DFT results

| formula | theory | shortest interfacial contact distance [angstrom] |
|---|---|---|
| orthorhombic Ca2Sn(101) grown on rhombohedral Ga3PO7(11-20) | r2SCAN+rVV10 | 2.19 |